First-principles data

When orthorhombic LaNi5P3 [Cmcm] (geometry optimized at the r²SCAN level, axis convention a < c < b) is calculated with LAK + Boltzmann transport with a constant mean free path (remark: the same calculation in r2SCAN missed its lab check), the Hall carrier density at 295 K from the absolute value of the average Hall coefficient is 3.07 ×10²² cm⁻³ and the Hall mobility per nanometre of carrier mean free path (T = 295 K) is 1.12 cm²/Vs. When orthorhombic LuNiC2 [Amm2] (relaxed using the r2SCAN functional, a the shortest axis and c the longest) is calculated with LAK + Boltzmann transport with a constant mean free path (remark: the same calculation in r2SCAN missed its lab check; the lattice has imaginary phonons at 295 K in one or more functionals; so anisotropic that a polycrystal's value can lie far from the mean), the Hall carrier density at 295 K from the absolute value of the average Hall coefficient is 0.708 ×10²² cm⁻³ and the Hall mobility per nanometre of carrier mean free path (T = 295 K) is 4.15 cm²/Vs. When hexagonal YRh3Si2 [P6/mmm] (r2SCAN-relaxed structure) is calculated with PBEsol + Boltzmann transport with a constant mean free path (remark: the same calculation in r2SCAN missed its lab check; so anisotropic that a polycrystal's value can lie far from the mean), the Hall carrier density at 295 K from the absolute value of the average Hall coefficient is 1.50 ×10²² cm⁻³ and the Hall mobility per nanometre of carrier mean free path (T = 295 K) is 2.43 cm²/Vs. We ran HSE06 + Boltzmann transport with a constant mean free path on orthorhombic Sr3Rh8B6 [Fmmm] (relaxed using the r2SCAN functional, a the shortest axis and c the longest) (remark: the same calculation in r2SCAN missed its lab check) and found that its Hall carrier density at 295 K from the absolute value of the average Hall coefficient is 1.04 ×10²² cm⁻³ and its Hall mobility per nanometre of carrier mean free path (T = 295 K) is 2.30 cm²/Vs. We ran r²SCAN + spin-orbit coupling + Boltzmann transport with a constant mean free path on hexagonal BaAu5 [P6/mmm] (r2SCAN-relaxed structure) (remark: the same calculation in r2SCAN missed its lab check; so anisotropic that a polycrystal's value can lie far from the mean) and found that its Hall carrier density at 295 K from the absolute value of the average Hall coefficient is 2.98 ×10²² cm⁻³ and its Hall mobility per nanometre of carrier mean free path (T = 295 K) is 1.39 cm²/Vs. We ran r²SCAN + Boltzmann transport with a constant mean free path on tetragonal PtTl2 [I4/mcm] (r2SCAN-relaxed structure) (remark: this method missed its lab check) and found that its Hall carrier density at 295 K from the absolute value of the average Hall coefficient is 1.52 ×10²² cm⁻³ and its Hall mobility per nanometre of carrier mean free path (T = 295 K) is 2.53 cm²/Vs. We ran LAK + Boltzmann transport with a constant mean free path on orthorhombic Y2Ni2In [Cmmm] (crystal structure from r2SCAN, cell edges c, a, b in order of increasing length) (remark: the same calculation in r2SCAN missed its lab check; so anisotropic that a polycrystal's value can lie far from the mean) and found that its Hall carrier density at 295 K from the absolute value of the average Hall coefficient is 6.95 ×10²² cm⁻³ and its Hall mobility per nanometre of carrier mean free path (T = 295 K) is 0.624 cm²/Vs. When CaRh3B2 [P6/mmm] (r2SCAN structure) is calculated with LAK + Boltzmann transport with a constant mean free path (remark: the same calculation in r2SCAN missed its lab check), the Hall carrier density at 295 K from the absolute value of the average Hall coefficient is 9.90 ×10²² cm⁻³ and the Hall mobility per nanometre of carrier mean free path (T = 295 K) is 0.272 cm²/Vs. We ran HSE06 + Boltzmann transport with a constant mean free path on anti-CdI2-type Ti2O [P-3m1] (r2SCAN structure) (remark: the same calculation in r2SCAN missed its lab check) and found that its Hall carrier density at 295 K from the absolute value of the average Hall coefficient is 2.54 ×10²² cm⁻³ and its Hall mobility per nanometre of carrier mean free path (T = 295 K) is 1.54 cm²/Vs. We ran HSE06 + Boltzmann transport with a constant mean free path on tetragonal La7Ni16 [I-42m] (r2SCAN-relaxed structure) (remark: the same calculation in r2SCAN missed its lab check) and found that its Hall carrier density at 295 K from the absolute value of the average Hall coefficient is 0.582 ×10²² cm⁻³ and its Hall mobility per nanometre of carrier mean free path (T = 295 K) is 3.26 cm²/Vs. When orthorhombic CaPtGe [Pnma] (r2SCAN-optimized geometry with lattice parameters b < a < c) is calculated with r²SCAN + Boltzmann transport with a constant mean free path (remark: this method missed its lab check; the bands' parts of the mean Hall coefficient nearly cancel, so unequal scattering could change even its sign), the Hall carrier density at 295 K from the absolute value of the average Hall coefficient is 13.8 ×10²² cm⁻³ and the Hall mobility per nanometre of carrier mean free path (T = 295 K) is 0.260 cm²/Vs. When orthorhombic ScPdSi [Pnma] (r2SCAN-optimized geometry with lattice parameters b < a < c) is calculated with LAK + Boltzmann transport with a constant mean free path (remark: the same calculation in r2SCAN missed its lab check; so anisotropic that a polycrystal's value can lie far from the mean), the Hall carrier density at 295 K from the absolute value of the average Hall coefficient is 2.78 ×10²² cm⁻³ and the Hall mobility per nanometre of carrier mean free path (T = 295 K) is 1.26 cm²/Vs.